We ran r²SCAN on a Ga atom (bonded to 5 O; to 4 O without the defect; 2.32 Å from the defect) at interstitial H (charge +1; as a hydroxyl; nearest metals Ga at 2.3 Å, Zn at 2.6 Å, In at 2.8 Å, In at 2.9 Å and In at 3.0 Å) in am-InGaZnO$_4$ (remark: such values missed their lab check; a learned potential made the glass; includes a lasting rearrangement of the glass) and found that its ⁷¹Ga quadrupolar coupling constant C_Q is -17.1 MHz and its η$_Q$ is 0.41.